crystal  system  method  remark  result
oxygen vacancy in amorphous In–Sn–O (In:Sn = 1:1)  averaged over 5 sites with 2 In and 1 Sn around the O site  DFT-HSE06  a learned potential made the glass; not checked against measurements; the RPA puts such levels lower in energy; some of its traps are shallow in r2SCAN, and may ionise in a larger cell  transition level below conduction band (+2/0, after any downhill hop at each charge) -0.43 eV
O_i in amorphous Ga₂O₃  at a site where it relaxes in charge state 0 to a peroxide ion, with O–Ga bonds of 1.95 and 1.97 Å on one O and 1.91 and 2.03 Å on the other  HSE06 (relaxed in HSE06)  a learned potential made the glass; not checked against measurements, and a related check on crystals missed; one site in one model; includes a lasting rearrangement of the glass  transition level below conduction band (-1/-2) 2.06 eV; transition level above valence band (0/-2) 1.90 eV; transition level above valence band (-1/-2) 1.55 eV
LiNbO3-type LiTaO₃  Mg dopant on a Li site (Mg_Li)  DD-RSH-CAM  this method missed its lab check  transition level below conduction band (+1/0) 0.37 eV
oxygen interstitial defect in amorphous In-Ga-Zn oxide of metal composition In:Ga:Zn = 1:1:2  site hosting a peroxo group at defect charge 0, one O having Ga neighbors at 1.97 and 2.05 Å, its partner Ga at 1.92 Å and Zn at 1.95 Å  DFT-r2SCAN  a learned potential made the glass; not checked against measurements, and a related check on crystals missed; the RPA puts such levels lower in energy; one site in one model; includes a lasting rearrangement of the glass  transition level below conduction band (0/-2) 0.79 eV
O vacancy in amorphous In–Ga–Zn–O with a cation ratio In:Ga:Zn of 2:1:2  average over sites  DD-PBE0  a learned potential made the glass; not checked against measurements; leaves out sites that trap nothing, so probably too deep for the whole film; some of its traps are shallow in r2SCAN, and may ionise in a larger cell  transition level below conduction band (+2/0) -0.01 eV; transition level below conduction band (+2/0, after any downhill hop at each charge) -0.13 eV
H interstitial in an amorphous In-Sn mixed oxide (In:Sn = 9:1 by moles of metal)  averaged over samples  DFT-HSE06  a learned potential made the glass; not checked against measurements; the RPA puts such levels lower in energy; some of its traps are shallow in r2SCAN, and may ionise in a larger cell  transition level below conduction band (+1/-1, between each charge's most stable site) -1.16 eV
H interstitial in an amorphous In-Hf mixed oxide (In:Hf = 5:1 by moles of metal)  average over sites  HSE06 (relaxed in HSE06)  a learned potential made the glass; not checked against measurements; the RPA puts such levels lower in energy; some of its traps are shallow in r2SCAN, and may ionise in a larger cell  transition level below conduction band (+1/-1) -0.63 eV; transition level below conduction band (+1/-1, after any downhill hop at each charge) -0.59 eV
one H atom captured in an O vacancy in a-InSnZnO_x (In:Sn:Zn = 1:1:1)  average over sites  HISS  a learned potential made the glass; not checked against measurements; some of its traps are shallow in r2SCAN, and may ionise in a larger cell; at some sites another trap is over 1 eV lower  transition level below conduction band (+1/-1) -0.59 eV; transition level below conduction band (+1/-1, after any downhill hop at each charge) -0.69 eV